Simulation summary

The reaction Si-O + H2O → Si-OH + H-O of one molecule with one Si-O bond in SiO₂ with an amorphous structure (reactant state with the molecule at the site, one scissile bond of 1.61 Å picked for a low-energy TS, attacked Si centre bearing 4 O, departing O bearing 2 Si at 132° to the scissile bond) was studied in r2SCAN+rVV10 (remark: a learned potential made the glass), where its Si–O distance for the scissile bond (attacked to departing atom) equals 1.61 Å, its distance between the attacked Si and the O of the molecule equals 3.77 Å, its interatomic distance between the reacting molecule's O and the migrating H equals 0.97 Å and its d(O_leaving–H_transferred) equals 3.02 Å.